Computed values

Formula  System  Method  Remark  ε(+6/+4) − E_VBM of bixbyite In2O3 [eV]
an O vacancy with 2 N in place of 2 O beside it near the interface of amorphous Al2O3 on bixbyite In2O3(001)  0.0 Å into the bixbyite In2O3 from interface 1  HISS  one site in one model; involves a charge at which two N have bonded as N2 or its anion; includes a wider rearrangement of the stack; the same calculation in HSE06 missed its lab check  1.68